First-principles data

Ge₃C (space group P4̄m2) | optPBE-vdW | N(E) within ~0.2 eV of EF: 0.098 states/eV per atom | VRH shear modulus G: 62.42 GPa | aggregate Young's modulus Y (VRH): 150.7 GPa | C11: 163.8 GPa | C12: 40.74 GPa | C13: 50.43 GPa
YRu2GeSi (space group I4mm) | GGA-PBEsol | N(E) within ~0.2 eV of EF: 0.540 states/eV per atom | VRH shear modulus G: 72.58 GPa | aggregate Young's modulus Y (VRH): 188.4 GPa | C11: 247.0 GPa | C12: 112.3 GPa | C13: 113.0 GPa